| formula | functional | computed band gap in the Hubbard-I approximation (zero or set by a 4f level) [eV] |
|---|---|---|
| M-EuTaO4 | PBEsol with Hubbard-I f levels | 3.5 |